cubic indium(III) oxide, Ga replacing In neighboring the O self-interstitial, ground-state configuration in each charge state by DFT (r2SCAN) (remark: not checked against measurements) → lowest principal value of the elastic dipole (positive if it expands the crystal) (charge +2, Fermi level at the valence band top) 2.3 eV, middle principal value of the elastic dipole (positive if it expands the crystal) (charge +2, Fermi level at the valence band top) 4.5 eV, highest principal value of the elastic dipole (positive if it expands the crystal) (charge +2, Fermi level at the valence band top) 13.9 eV
the gas-phase ligand exchange Ru(MeCp)2 + AlCl3 → Ru(MeCp)Cl + Al(MeCp)Cl2 by ωB97X-D3(BJ) → Ru-Cl distance (new bond in the first product) 2.26 Å, Ru-Cl Mayer bond order (new bond in the first product) 0.88, Hirshfeld charge on the Ru in the first product 0.32 e, Al-C distance (new bond in the second product) 2.19 Å, Al-C Mayer bond order (new bond in the second product) 2.15, Hirshfeld charge on the Al in the second product 0.46 e
layered hexagonal GaN doped with 16.7 cat% Cr, held flat, zero pressure, one Ga40Cr8N48 SQS by r²SCAN+rVV10 (remark: not checked against measurements) → lattice constant a 3.345 Å, lattice constant c 4.523 Å
Ru (P63/mmc), randomly placed Mg atoms on Ru sites, 3.1 per 100 lattice sites by LDA on PBEsol geometries → density of states at the Fermi level 0.82 states/(eV atom)
Y2O3 in non-crystalline form, reaction Y-O + H2 → Y-H + H-O of one molecule with one Y-O bond, minimum encountered when sampling such bonds by r²SCAN on r²SCAN+rVV10 geometries (remark: the same calculation in r2SCAN+rVV10 missed its lab check on reaction energies; a learned potential made the glass; the search is unsure in glasses with a metal; the attacked bond doesn't fully break) → reaction energy (from the free gas and the empty glass, negative if favourable) 0.02 eV
bare zinc-blende ZnS(110), C atom (bonded to 3 H and Si; one of 3 alike) of intact adsorbed SiMe3Cl, adsorbed at an areal density of 0.82/nm² by r²SCAN+rVV10 → bond length C-H 1.09 Å, bond length C-Si 1.85 Å, height above the adsorbate-free surface's top heavy atom 4.1 Å
t-Hf0.5Zr0.5O2 (101) slab in vacuum (P42/nmc, 6 cation layers), indexed on a 3.6 × 3.6 × 5.2 Å cell, Hf and Zr in alternate planes, 1×2 cell, bare, doped with 2 Y for Hf and 1 O vacancy per 90 Å² cell, dopants in the middle layers by r²SCAN+rVV10 (remark: not checked against measurements) → solution energy (taking up bixbyite Y2O3 and giving off monoclinic HfO2) -0.166 eV per Y
InP (F-43m), recoiling P atom, bonded to 4 In, 144-atom cell at 0 K, kicked about 3° off [110], 33° from pointing at a bonded neighbour, on a line that passes 0.2 Å from the P atom 4.2 Å ahead, one trajectory after a recoil of 17.2 eV by r²SCAN molecular dynamics → potential energy over the perfect crystal's (at 434.41 fs) 10.78 eV, potential energy over the perfect crystal's (at 653.37 fs) 9.90 eV, potential energy over the perfect crystal's (at 976.86 fs) 9.15 eV
bulk solid NiF2 (P42/mnm), etch reaction NiF2(s) + 2 H(Me2amd)(g) → Ni(Me2amd)2(g) + 2 HF(g) (Me2amd = N,N'-dimethylacetamidinate) by ωB97M-V//r²SCAN+rVV10 (remark: only r2SCAN+rVV10 has a lab check's verdict) → overall reaction energy per atom removed 2.93 eV
ZrCp(NMe2)3 adsorbed on Si(100)-(2×1), with one F on each dimer atom, coverage 0.85 per nm², intact by rev-vdW-DF2//r²SCAN+rVV10 (remark: not checked against measurements; at best metastable, as a reacted form is lower in r2SCAN+rVV10) → adsorption energy (negative if bound) -1.30 eV
platinum dialuminide (PtAl2) (Fm-3m, no. 225), Mn replacing Al by optB86b-vdW on r²SCAN geometries (remark: not checked against measurements) → solution energy (against bulk Mn and bulk Al) 1.46 eV
TiN(111)/orthorhombic Hf0.5Zr0.5O2/TiN(111) stack with 5.6 additional O atoms per nm², O atom (bonded to 3 Ti at 1.99 to 2.36 Å and 1 Hf at 2.10 Å; 2.2 Å from the defect's centre; 1.2 Å outside the electrode's outer plane that the polarization points towards) at interstitial F (2.4 Å into the orthorhombic Hf0.5Zr0.5O2 from the electrode's outer plane that the polarization points towards) in a stack by r²SCAN ΔSCF (remark: atoms' shifts narrowly missed their lab check; one small model of the interface; the oxide has a head-to-head domain wall; the oxide's binding energies are probably too high) → core-level O 1s binding energy (from the Fermi level, calibrated to one measured line) 531.21 eV
4H-SiC (P63mc), Sc on Si's site, 4H polytype, charge 0, spin 1/2, on the quasi-cubic site of Si, about Cs symmetry, nucleus: C with 3 Si at 1.83 to 1.84 Å and 1 Sc at 2.11 Å, 3.57 Å from the atom with the most spin, mean of 2 alike by hybrid DFT (HSE06) → principal ¹³C hyperfine value (smallest in size) -1.33 MHz, principal ¹³C hyperfine value (middle in size) -1.69 MHz, principal ¹³C hyperfine value (largest in size) 10.2 MHz, core-polarization part of the isotropic ¹³C hyperfine coupling -4.21 MHz
amorphous oxide of In and Zn in the atomic ratio 2:1, In atom (bonded to 5 O at 2.05 to 2.22 Å), quenched, defect-free, sample ID 8 by r²SCAN with semicore states (remark: such values missed their lab check, which had only other elements; a learned potential made the glass) → quadrupole coupling C_Q of ¹¹⁵In 270 MHz
initially clean Nb(110) after adsorption of 3.3 Br atoms per nm², 0.92 nm² surface cell by r²SCAN+rVV10 (remark: this method missed its lab check on level shifts) → work function 4.25 eV, change in work function from the unmodified surface -0.44 eV
reaction Rh(MeCp)(chd)(g) + 63/2 H2O2(g) → Rh(s) + 12 CO2(g) + 39 H2O(g), chd: 1,3-cyclohexadiene by CCSD(T) with measured sublimation enthalpies → reaction enthalpy at 298 K -104.77 eV
gallium phosphide (GaP), Cd replacing Ga neighboring Cd replacing Ga, charge -1, spin 1/2, about C2v symmetry, nucleus: Ga with 4 P at 2.33 to 2.37 Å, 4.48 Å from the atom with the most spin, mean of 4 alike by r²SCAN on HSE06 geometries (remark: the isotropic part lacks core polarization; in a test radical the isotropic part was over 25% off the all-electron value) → isotropic ⁶⁹Ga hyperfine coupling a -19.1 MHz, axial ⁶⁹Ga hyperfine coupling b (A∥ = a + 2b) -0.70 MHz
SiO2 (amorphous, free surface OH: 1.4 nm⁻²), etch step (*O)SiF3 + HF(g) + NH3(g) → *OH + NH3(g) + SiF4(g) (HF breaking the last Si-O back bond, with NH3 as the proton's relay; once the site has reacted with 2 HF), reaction site: Si, initial bonds to F: 1.56, 1.57 and 1.58 Å, to O: 1.59 Å, bond broken: 1.59 Å, cell area: 1.45 nm² by r²SCAN+rVV10 (remark: one patch of a glass that a learned potential made; one site of one small amorphous model; the saddle covers only a later part of the step; the surface is metastable, as it has a lower form) → change in the cell's outward dipole (at the transition state, from the surface before the step) 0.31 e Å
Ga at the Σ9 (221)[1-10] symmetric tilt grain boundary in fcc Cu, one solute atom per 0.77 nm² by DFT-PBEsol (remark: only its sign in r2SCAN was checked against measurements) → Rice-Wang change in the work of separation per solute atom (negative if embrittling) (solute at its most stable site on either fracture surface) -0.36 eV
cleavage of the Si-H bond of SiH2(GeH3)-H (a cluster model of SiGe) by HF2⁻ with NH4⁺ in aqueous solution, with 3 extra water molecules treated explicitly, 1 mol L⁻¹ preassembled etchant, via an associative pathway by r²SCAN-D4/SMD//B3LYP-D4 (remark: this method missed its lab check; the change with temperature is unreliable) → log10 of the Eyring rate per bond in s⁻¹ (80 °C, 1 mol/L of preassociated etchant) 1.1
Ru(chd)(CO)3 adsorbed on Al-terminated RuAl(100) precovered with 1.9 CH3CH(CH2)CH3 per nm², 1.61 nm² cell, chd: 1,3-cyclohexadiene by rev-vdW-DF2 (remark: this method missed its lab check on clean surfaces) → adsorption energy (negative if bound) -1.48 eV, change in adsorption energy from the clean surface (positive if weaker) -0.24 eV
Ta2AlC (P63/mmc), N trapped at a vacancy of C by RPBE on rescaled r²SCAN geometries (remark: not checked against measurements) → log10 of the vacancies per host atom needed to trap half of the N (100 °C) -14.3, log10 of the vacancies per host atom needed to trap half of the N (400 °C) -8.2, log10 of the vacancies per host atom needed to trap half of the N (800 °C) -5.4
monoclinic hafnia (P2_1/c, no. 14), Zr replacing Hf neighboring N at an interstitial site, charge +1, atom: Zr with 7 O at 2.12 to 2.23 Å and 1 N at 2.16 Å, part of the defect by r²SCAN ΔSCF (remark: such values missed their lab check, which had only other elements) → core-level Zr 3d binding-energy shift (relative to Zr on Hf's site at charge 0) 0.00 eV, initial-state part of the Zr 3d shift (relative to Zr on Hf's site at charge 0) 0.13 eV, final-state (screening) part of the Zr 3d shift (relative to Zr on Hf's site at charge 0) -0.13 eV
NbN (P-6m2), Rh migration by the vacancy mechanism, on Nb's site, paired with a vacancy of Nb by DFT (r2SCAN) (remark: not checked against measurements; activation energies built on it missed their lab check) → migration barrier (within the (001) plane) 2.78 eV, upper bound on the migration barrier (in all three dimensions) 3.71 eV, top of the highest hop in which the guest moves (above the lowest guest-vacancy pair) 2.73 eV